Calculated properties

Compound, Symmetry, Functional, Remark, ΔH_mix from the P63/mmc end members Os and Co [meV atom⁻¹]
OsCo₂, "C2/c, #15", optB88-vdW, doubtful: it includes the strain energy of another functional's geometry, 49.08